DFT results

Q: What does PBE give for InGa$_3$O$_6$ (space group Cm) (+2.25% strain along the [010] axis, no transverse cell relaxation)?
A: The mean distance to the nearest neighbour is 1.919 Å, the shortest distance from O to its first shell of neighbours is 1.847 Å and the longest distance from O to its first shell of neighbours is 2.243 Å.

Task: estimate the r2SCAN result for ReC2 (space group P63/mmc) (on the lattice of ReB2).
Answer: mean distance to the nearest neighbour 1.983 Å and mean distance from the C site to its 3 nearest neighbours 1.860 Å

Task: estimate the r2SCAN result for Pt4SiGe3 (space group Pm) (+3% biaxial strain in the (001) plane, other dimensions held).
Answer: mean distance to the nearest neighbour 2.472 Å, shortest distance from Pt to its first shell of neighbours 2.392 Å and longest distance from Pt to its first shell of neighbours 3.131 Å

Q: What does PBEsol give for CaAgAs (space group P6$_3$/mmc) (at the lattice parameters of SrAgAs)?
A: The mean distance to the nearest neighbour is 2.835 Å and the mean distance from the Ca site to its 12 nearest neighbours is 3.320 Å.

Task: estimate the PBEsol result for palmierite-type Ba$_3$Nb$_2$O$_8$ (applied [0001]–[1-100] shear of +1.8%).
Answer: mean distance to the nearest neighbour 2.025 Å, shortest distance from O to its first shell of neighbours 1.835 Å and longest distance from O to its first shell of neighbours 1.851 Å

Task: estimate the PBE result for SrNi$_2$Ge$_2$ (space group I4/mmm) (+3% strain along the [001] axis, no transverse cell relaxation).
Answer: mean distance to the nearest neighbour 2.576 Å, shortest distance from Sr to its first shell of neighbours 3.343 Å and longest distance from Sr to its first shell of neighbours 3.795 Å

Q: What does PBEsol give for GeSiO$_4$ (space group C222$_1$) (+2% strain along the [001] axis, no transverse cell relaxation)?
A: The mean distance to the nearest neighbour is 1.649 Å, the shortest distance from O to its first shell of neighbours is 1.630 Å and the longest distance from O to its first shell of neighbours is 1.742 Å.

Q: What does r2SCAN+D3(BJ) give for NbReS$_2$Te$_2$ (space group Pmn2$_1$) ((001) plane strained biaxially by +2.4%, remaining dimensions unchanged)?
A: The mean distance to the nearest neighbour is 2.536 Å, the shortest distance from Nb to its first shell of neighbours is 2.422 Å and the longest distance from Nb to its first shell of neighbours is 2.917 Å.

Task: estimate the r2SCAN result for LaAlO3 (space group I4/mcm) (+3% shear strain between [110] and [001]).
Answer: mean distance to the nearest neighbour 2.022 Å, shortest distance from Al to its first shell of neighbours 1.898 Å and longest distance from Al to its first shell of neighbours 1.906 Å

Q: What does PBEsol give for Co$_2$GeSi (space group P2$_1$) (applied [010]–[001] shear of +2.25%)?
A: The mean distance to the nearest neighbour is 2.318 Å, the shortest distance from Ge to its first shell of neighbours is 2.338 Å and the longest distance from Ge to its first shell of neighbours is 2.830 Å.

Task: estimate the PBEsol result for a two-dimensional crystal of WMoSe$_4$ (+2.25% uniaxial strain along the shortest lattice vector, other dimensions fixed).
Answer: mean distance to the nearest neighbour 2.516 Å, height between the outermost atoms 3.308 Å, shortest distance from W to its first shell of neighbours 2.514 Å and longest distance from W to its first shell of neighbours 2.532 Å

Q: What does PBEsol give for TiSi$_3$O$_8$ (space group P3m1) (at the lattice parameters of GeSi$_3$O$_8$)?
A: The mean distance to the nearest neighbour is 1.607 Å and the mean distance from the Ti site to its 4 nearest neighbours is 1.753 Å.

Task: estimate the PBEsol result for HfZr$_2$VN$_4$ (space group Pmm2) (at the lattice parameters of HfZr$_2$TiN$_4$).
Answer: mean distance to the nearest neighbour 2.193 Å and mean distance from the V site to its 6 nearest neighbours 2.200 Å

Q: What does PBEsol give for Co3Pd2Si10 (space group C2/m) (on the lattice of Co3Ni2Si10)?
A: The mean distance to the nearest neighbour is 2.236 Å and the mean distance from the Pd site to its 8 nearest neighbours is 2.387 Å.

Q: What does PBEsol give for PbHg$_2$ZnTe$_4$ (space group Pmm2) ((001) plane strained biaxially by +1%, remaining dimensions unchanged)?
A: The mean distance to the nearest neighbour is 2.773 Å, the shortest distance from Hg to its first shell of neighbours is 2.819 Å and the longest distance from Hg to its first shell of neighbours is 2.964 Å.

Q: What does r2SCAN give for Ti2Ta2NbVC6 (space group Amm2) (-4.5% uniaxial strain along [001], other dimensions held)?
A: The mean distance to the nearest neighbour is 2.057 Å, the shortest distance from Ta to its first shell of neighbours is 2.084 Å and the longest distance from Ta to its first shell of neighbours is 2.199 Å.

Task: estimate the PBEsol result for LaNbO4 (space group P-4m2) (on the lattice of YNbO4).
Answer: mean distance to the nearest neighbour 2.131 Å and mean distance from the La site to its 4 nearest neighbours 2.270 Å

Q: What does r2SCAN give for GaScBN3 (space group P3m1) (on the lattice of GaAlBN3)?
A: The mean distance to the nearest neighbour is 1.714 Å and the mean distance from the Sc site to its 4 nearest neighbours is 1.938 Å.

Task: estimate the PBE+D3(BJ) result for MoTe$_2$ (space group P2$_1$/m) ((001) plane strained biaxially by +4.5%, remaining dimensions unchanged).
Answer: mean distance to the nearest neighbour 2.749 Å, shortest distance from Mo to its first shell of neighbours 2.706 Å and longest distance from Mo to its first shell of neighbours 3.024 Å

Q: What does r2SCAN give for Cu6SbAsSe8 (space group Amm2) (+1.5% biaxial strain in the (001) plane, other dimensions held)?
A: The mean distance to the nearest neighbour is 2.431 Å, the shortest distance from As to its first shell of neighbours is 2.499 Å and the longest distance from As to its first shell of neighbours is 2.509 Å.

Task: estimate the PBE result for LaCeBr6 (space group P-6) (+2% uniaxial strain along [11-20], other dimensions held).
Answer: mean distance to the nearest neighbour 3.078 Å, shortest distance from Br to its first shell of neighbours 3.065 Å and longest distance from Br to its first shell of neighbours 3.751 Å

Q: What does PBE give for Be$_3$ZnO$_4$ (space group Amm2) (+2.25% strain along the [010] axis, no transverse cell relaxation)?
A: The mean distance to the nearest neighbour is 1.675 Å, the shortest distance from Zn to its first shell of neighbours is 1.909 Å and the longest distance from Zn to its first shell of neighbours is 1.978 Å.

Task: estimate the PBE result for Zn$_2$STe (space group R3m) (+2.25% strain along the [0001] axis, no transverse cell relaxation).
Answer: mean distance to the nearest neighbour 2.458 Å, shortest distance from Zn to its first shell of neighbours 2.373 Å and longest distance from Zn to its first shell of neighbours 2.698 Å

Task: estimate the PBEsol result for GeTiO$_4$ (space group Cmmm) (at the lattice parameters of GeSiO$_4$).
Answer: mean distance to the nearest neighbour 1.825 Å and mean distance from the Ti site to its 6 nearest neighbours 1.866 Å